Simulation summary

Compound & Symmetry & Theory & Result \\
\hline
Ca3BiO3Cl3 & Pnma & DFT-r2SCAN & mean Bader charge (Ca) 1.61 e; mean Bader charge (Bi) 1.74 e; mean Bader charge (O) -1.36 e; mean Bader charge (Cl) -0.83 e \\
TiCe₈S₁₇ & C2/m, No. 12 & DFT-r2SCAN & mean Bader charge (Ce) 1.97 e; mean Bader charge (Ti) 1.89 e; mean Bader charge (S) -1.04 e \\
AuHf₃C & Pm3̄m, No. 221 & DFT-r2SCAN & mean Bader charge (Hf) 1.63 e; mean Bader charge (Au) -2.45 e; mean Bader charge (C) -2.43 e \\
CsAs₄F₁₃ & I4̄, No. 82 & DFT-r2SCAN & mean Bader charge (Cs) 0.97 e; mean Bader charge (As) 2.08 e; mean Bader charge (F) -0.71 e \\
ReInSr₂O₆ & P2₁/c, No. 14 & DFT-r2SCAN & mean Bader charge (Sr) 1.63 e; mean Bader charge (In) 1.99 e; mean Bader charge (Re) 2.55 e; mean Bader charge (O) -1.30 e \\
LaTe & P6₃/mmc, No. 194 & r2SCAN+rVV10 & mean Bader charge (La) 1.39 e; mean Bader charge (Te) -1.39 e \\
Au₂AgPdBa₈ & P2/m, No. 10 & DFT-r2SCAN & mean Bader charge (Ba) 0.91 e; mean Bader charge (Pd) -1.87 e; mean Bader charge (Ag) -1.66 e; mean Bader charge (Au) -1.86 e \\
Ru₂NiLa₆Cl₃ & C2/m, No. 12 & r2SCAN+rVV10 & mean Bader charge (La) 1.31 e; mean Bader charge (Ni) -1.51 e; mean Bader charge (Ru) -1.84 e; mean Bader charge (Cl) -0.88 e \\
PtNi₂Sb & P4/mmm, No. 123 & DFT-r2SCAN & mean Bader charge (Ni) 0.11 e; mean Bader charge (Pt) -0.78 e; mean Bader charge (Sb) 0.57 e \\
V₂AlNa₃O₈ & P3̄m1, No. 164 & DFT-r2SCAN & mean Bader charge (Na) 0.90 e; mean Bader charge (Al) 2.61 e; mean Bader charge (V) 2.26 e; mean Bader charge (O) -1.23 e \\
C13H13ClCuN2O3 & P-1 & r2SCAN+rVV10 & mean Bader charge (N) -1.32 e; mean Bader charge (H) 0.09 e; mean Bader charge (Cu) 1.14 e; mean Bader charge (C) 0.36 e; mean Bader charge (O) -1.22 e; mean Bader charge (Cl) -0.66 e \\
AlNi₃Si₂ & P3̄m1, No. 164 & DFT-r2SCAN & mean Bader charge (Ni) -0.81 e; mean Bader charge (Al) 2.17 e; mean Bader charge (Si) 0.13 e \\
AcHF₄ & Cmcm, No. 63 & DFT-r2SCAN & mean Bader charge (Ac) 2.52 e; mean Bader charge (H) 0.75 e; mean Bader charge (F) -0.82 e \\
C₄H₆N₄O & P2₁/c, No. 14 & r2SCAN+rVV10 & mean Bader charge (C) 0.88 e; mean Bader charge (H) 0.49 e; mean Bader charge (O) -1.29 e; mean Bader charge (N) -1.30 e \\
beta-VNaO₃ & Pnma, No. 62 & DFT-r2SCAN & mean Bader charge (Na) 0.90 e; mean Bader charge (V) 2.28 e; mean Bader charge (O) -1.06 e \\
CsRb2AlSb2 & Ibam & r2SCAN+rVV10 & mean Bader charge (Cs) 0.66 e; mean Bader charge (Rb) 0.73 e; mean Bader charge (Al) 1.54 e; mean Bader charge (Sb) -1.83 e \\
filled skutterudite Os₄BaSb₁₂ & - & DFT-r2SCAN & mean Bader charge (Ba) 1.28 e; mean Bader charge (Os) -0.69 e; mean Bader charge (Sb) 0.12 e \\
TiEuO₃Cl & C2/m, No. 12 & DFT-r2SCAN & mean Bader charge (Eu) 2.09 e; mean Bader charge (Ti) 2.34 e; mean Bader charge (O) -1.23 e; mean Bader charge (Cl) -0.75 e \\
WC-type NbN & - & DFT-r2SCAN & mean Bader charge (Nb) 1.59 e; mean Bader charge (N) -1.59 e \\
Zn₄Pt₁₅Pd & P4/mmm, No. 123 & DFT-r2SCAN & mean Bader charge (Pd) 0.19 e; mean Bader charge (Pt) -0.23 e; mean Bader charge (Zn) 0.82 e \\
MnPb₂I₆ & P3̄1m, No. 162 & r2SCAN+U+rVV10 & mean Bader charge (Pb) 0.99 e; mean Bader charge (Mn) 1.22 e; mean Bader charge (I) -0.53 e \\
Th3N4 & R-3m & DFT-r2SCAN & mean Bader charge (Th) 2.39 e; mean Bader charge (N) -1.79 e \\
Ga₂Cu₂CaBa & P3̄m1, No. 164 & DFT-r2SCAN & mean Bader charge (Ba) 1.21 e; mean Bader charge (Ca) 1.35 e; mean Bader charge (Cu) -0.69 e; mean Bader charge (Ga) -0.59 e \\
orthorhombic perovskite CoCaO₃ & Pnma, No. 62 & r2SCAN+U & mean Bader charge (Ca) 1.61 e; mean Bader charge (Co) 1.73 e; mean Bader charge (O) -1.11 e \\
ZnNi₂O₅ & Pmmn, No. 59 & r2SCAN+U+rVV10 & mean Bader charge (Zn) 1.37 e; mean Bader charge (Ni) 1.36 e; mean Bader charge (O) -0.82 e \\
PtBa₃Ge₃ & C2/m, No. 12 & DFT-r2SCAN & mean Bader charge (Ba) 1.18 e; mean Bader charge (Pt) -1.21 e; mean Bader charge (Ge) -0.77 e \\
Sn₃GaCu₄Ca₂ & P4̄m2, No. 115 & DFT-r2SCAN & mean Bader charge (Ca) 1.41 e; mean Bader charge (Cu) -0.45 e; mean Bader charge (Ga) -0.11 e; mean Bader charge (Sn) -0.31 e \\
GaPbKTe₃ & Cmcm, No. 63 & r2SCAN+rVV10 & mean Bader charge (K) 0.81 e; mean Bader charge (Pb) 0.78 e; mean Bader charge (Ga) 0.64 e; mean Bader charge (Te) -0.74 e \\
In₄Zn₃MgBa₂ & P4̄m2, No. 115 & DFT-r2SCAN & mean Bader charge (Ba) 1.22 e; mean Bader charge (Mg) 1.35 e; mean Bader charge (Zn) -0.38 e; mean Bader charge (In) -0.66 e \\
IrRhGe₄ & C2/c, No. 15 & DFT-r2SCAN & mean Bader charge (Rh) -0.74 e; mean Bader charge (Ir) -1.03 e; mean Bader charge (Ge) 0.44 e \\
CaB₂TeO₆ & R3̄, No. 148 & DFT-r2SCAN & mean Bader charge (Ca) 1.66 e; mean Bader charge (B) 2.41 e; mean Bader charge (Te) 2.47 e; mean Bader charge (O) -1.49 e \\
FeZnBiLaO₆ & Pc, No. 7 & r2SCAN+U & mean Bader charge (La) 2.18 e; mean Bader charge (Bi) 2.13 e; mean Bader charge (Zn) 1.29 e; mean Bader charge (Fe) 1.87 e; mean Bader charge (O) -1.25 e \\